chalcopyrite silver indium sulfide (space group I-42d), (211) slab / r2SCAN+rVV10 / surface energy: 0.68 J/m²
LaTiN2 (space group Pmmn), (101) surface / DFT-r2SCAN / surface energy: 1.36 J/m²
chalcopyrite BeGeP2, (211) slab / DFT-r2SCAN / surface energy: 1.22 J/m²
NaCl-type cerium phosphide, (100) slab / r2SCAN+rVV10 / surface energy: 0.90 J/m²